Simulation summary

We ran PBEsol ΔSCF on r2SCAN+rVV10 geometries on a surface Zr atom (bonded to 2 H and 6 O; 1.7 Å below the adsorbate-free surface's top heavy atom) beside intact adsorbed SiH3(NiPr2) on hydroxylated m-ZrO2(-111) at a bridging OH coverage of 4.5 nm⁻² (surface coverage 0.75 nm⁻²) (remark: its lab check passed, but had no case like this; a bond of the surface opens; less sure for a transition metal in a compound) and found that its E_B(Zr 3d5/2) − E_B(substrate Zr 3d5/2) is -0.48 eV.